Calculated properties

1. monoclinic HfO2 in P21/c, Ba on Hf's site next to Ti on Hf's site: HSE06 (remark: the host may rearrange around Ba_Hf–Ti_Hf(0)) metastable (-1/0) defect level above the top of the valence band 1.85 eV, metastable (-1/0) defect level below the bottom of the conduction band 3.84 eV
2. θ-Al2O3 in C2/m, Hf on Al's site next to interstitial H: HSE06 metastable (+1/+2) defect level above the top of the valence band 4.67 eV, metastable (+1/+2) defect level below the bottom of the conduction band 1.90 eV, metastable (0/+1) defect level above the top of the valence band 2.18 eV, metastable (0/+1) defect level below the bottom of the conduction band 4.39 eV
3. B3 aluminum arsenide, H_i defect: r²SCAN metastable (0/+1) defect level above the top of the valence band 1.32 eV, metastable (-1/0) defect level above the top of the valence band 0.31 eV
4. HZO (HfZrO4) in Pc, Al_Hf–Ta_Hf center, ordered alloy: r²SCAN (remark: some electrons of Al_Hf–Ta_Hf(-4) may be the host's own; Al_Hf–Ta_Hf(-4) may not be converged) metastable (-4/-3) defect level above the top of the valence band 4.34 eV
5. hexagonal gallium nitride, Li_Ga–V_N center: r²SCAN metastable (0/+1) defect level above the top of the valence band 0.75 eV, metastable (-1/0) defect level above the top of the valence band 0.64 eV
6. monoclinic ZrO2 in P21/c, Al on Zr's site next to Ca on Zr's site: r²SCAN (remark: the host may rearrange around Al_Zr–Ca_Zr(-1)) metastable (-2/-1) defect level above the top of the valence band 1.15 eV
7. zinc-blende indium phosphide in F-43m, O_P–S_P center: r²SCAN (remark: the host may rearrange around O_P–S_P(0)) metastable (0/+1) defect level above the top of the valence band 0.67 eV